Simulation summary

Q: What does optB88-vdW//rev-vdW-DF2 give for Ti(N(CH3)2)3Cp adsorbed on Si-terminated C54-TiSi2(111) precovered with 17.6 Ti per nm² (1.82 nm² of surface per periodic cell) (remark: the same calculation in rev-vdW-DF2 missed its lab check on clean surfaces)?
A: The formation energy (against Ti(N(CH3)2)3Cp(g)) is -3.58 eV.

Task: estimate the HSE06+D3(BJ) result for an O vacancy in the near-interface region of amorphous HfO₂ on a single WS₂ layer (depth 6.1 Å in a-HfO₂ from interface 2, 3-fold Hf-coordinated site, E_F = E_V(1L-WS₂), O₂ molecule as reference) (remark: one site in one model; not checked against measurements).
Answer: formation energy (charge +1) 3.79 eV and formation energy (charge 0) 6.42 eV

Q: What does HISS give for interstitial oxygen near the interface of SiO₂ on (001) Si under a biaxial tension of 1.5% (0.5 Å into the Si from interface 1, bonded to 2 Si at charge 0, Fermi level at the VBM of Si, against O2 molecules) (remark: one site in one model; includes a wider rearrangement of the stack; the defect moves or rebonds away from this site; not checked against measurements)?
A: The formation energy (charge 0) is -4.77 eV.

Q: What does RPBE//rev-vdW-DF2 give for SiOCH(CH₃)₂ on the mixed silicon/titanium-terminated Ti₅Si₃ (0001) surface (remark: the same calculation in rev-vdW-DF2 missed its lab check; the program warned about an electronic state)?
A: The formation energy (against CH4(g), H2O(g), SiH4(g) and H2(g)) is 1.75 eV.

Task: estimate the RPBE//rev-vdW-DF2 result for SiH₃SiHSiH₃ adsorbed on Si-terminated TaSi₂(101̄2) precovered with 9.2 Cl per nm² (1.53 nm² of surface per periodic cell) (remark: the same calculation in rev-vdW-DF2 missed its lab check on clean surfaces; the surface itself rearranges; the layer rearranges into a higher form than its reference, and a lower one may exist; the layer has a lower arrangement that the search missed; may include a further rebuilding of the surface; the layer is metastable).
Answer: formation energy (against SiH4(g) and H2(g)) 2.07 eV

Task: estimate the HISS result for oxygen vacancy near the interface of silicon (001) with HfSiO₄ (0.8 Å into the amorphous HfSiO4 from interface 1, the upper (001) face of Si against HfSiO4, at a site bonded to 2 Si, Fermi level at the VBM of Si, against O2 molecules) (remark: one site in one model; a nearby site is lower; a lower state of another sort isn't counted; a lower structure may be missing; not checked against measurements).
Answer: formation energy (charge +2) 5.88 eV

Q: What does RPBE//rev-vdW-DF2 give for SiHI₂ adsorbed on the CH₂CHCH₂-precovered (3.4 nm⁻²), Co/Si-terminated CoSi(100) surface (1.17 nm² of surface per periodic cell) (remark: the same calculation in rev-vdW-DF2 missed its lab check on clean surfaces; the layer rearranges into a higher form than its reference, and a lower one may exist)?
A: The formation energy (against HI(g), SiH4(g) and H2(g)) is -0.85 eV and the change in adsorption energy from the clean surface (positive if weaker) is 1.63 eV.

Q: What does optB88-vdW//rev-vdW-DF2 give for Zr(C₂H₄)F₃* on Al-terminated D0₂₃ (tI16) ZrAl₃(110) (remark: the same calculation in rev-vdW-DF2 missed its lab check)?
A: The formation energy (against Zr(s), CH4(g), HF(g) and H2(g)) is -5.57 eV.

Task: estimate the r2SCAN result for an O vacancy near the interface of Al2O3 on As-terminated GaAs(001) (2.5 Å into the amorphous Al2O3 from interface 1, the upper As-terminated (001) face of GaAs against Al2O3, at a site bonded to 3 Al, Fermi level at the VBM of GaAs, against O2 molecules) (remark: one site in one model; not checked against measurements).
Answer: formation energy (charge +1) 7.51 eV and formation energy (charge 0) 6.70 eV

Task: estimate the HISS result for a near-interface hydrogen interstitial in SiO₂/4H-SiC(112̄0) (1.5 Å into the 4H-SiC from interface 1, bonded to 1 C + 1 Si at charge +1, bonded to 2 Si at charge -1, Fermi level at the VBM of 4H-SiC, against H2 molecules) (remark: one site in one model; not checked against measurements).
Answer: formation energy (charge +1) -0.24 eV, formation energy (charge 0) 2.15 eV and formation energy (charge -1) 4.47 eV

Q: What does r2SCAN+rVV10//rev-vdW-DF2 give for AlCl₄ adsorbed on the (100) facet of NiAl with Al as the terminating layer (remark: the same calculation in rev-vdW-DF2 missed its lab check; some starts fell apart, so it may be short-lived)?
A: The formation energy (against Al(s), HCl(g) and H2(g)) is -7.77 eV.

Q: What does HISS give for N substituting for O near the a-Al₂O₃/a-InGaZn₄O₇ interface (1.0 Å into the amorphous InGaZn4O7 from interface 1, at a site bonded to 1 Al + 2 Ga + 1 Zn, Fermi level at the VBM of amorphous InGaZn4O7, against N2 molecules and O2 molecules) (remark: one site in one model; includes a wider rearrangement of the stack; not checked against measurements)?
A: The formation energy (charge +3) is -0.52 eV, the formation energy (charge +2) is 0.82 eV and the formation energy (charge +1) is 2.87 eV.